- IrSc6As2 [P-62m]: r2SCAN density of states at the Fermi energy including spin-orbit interaction 0.55 per eV per atom